{"formula": "tetragonal Sr3Ti2O6", "sg": "I4/mmm", "xc": "PBEsol+DMFT", "largest screened d-shell local moment in the paramagnetic phase [μ_B]": 0.209, "largest instantaneous d-shell moment m_inst [μ_B]": 1.318, "effective mass enhancement": 1.319}
{"formula": "(101)-oriented tetragonal ordered TiIn0.8Al0.2 surface", "sg": "P4/mmm", "case": "5.8 Å film", "xc": "PBEsol+DMFT", "largest screened d-shell local moment in the paramagnetic phase [μ_B]": 1.038, "largest instantaneous d-shell moment m_inst [μ_B]": 1.890, "effective mass enhancement": 1.743}